DFT results

triclinic C$_3$H$_7$NO$_2$ (space group P-1) by HSE06+D3 → a-axis length 4.978 Å, cell parameter along the b axis 6.891 Å, mass density 1.265 g cm⁻³, average nearest-neighbor distance ⟨d$_{NN}$⟩ 1.114 Å, minimum first-shell coordination distance d$_{min}$ of H 1.012 Å, first-shell H bond distance (max.) 1.092 Å
TiRhAgSn (space group F-43m) by r2SCAN → a-axis length 6.447 Å, mass density 9.354 g cm⁻³, average nearest-neighbor distance ⟨d$_{NN}$⟩ 2.792 Å
orthorhombic RePd$_5$ (space group Cmmm), (001) biaxial strain, ε = -1.2% by r2SCAN → a-axis length 3.851 Å, cell parameter along the b axis 11.53 Å, unit-cell parameter c 3.943 Å, mass density 13.63 g cm⁻³, average nearest-neighbor distance ⟨d$_{NN}$⟩ 2.675 Å, minimum first-shell coordination distance d$_{min}$ of Pd 2.658 Å
orthorhombic LuTiNO$_2$ (space group Imma) by r2SCAN → a-axis length 5.367 Å, cell parameter along the b axis 7.734 Å, unit-cell parameter c 5.409 Å, mass density 7.953 g cm⁻³, average nearest-neighbor distance ⟨d$_{NN}$⟩ 2.033 Å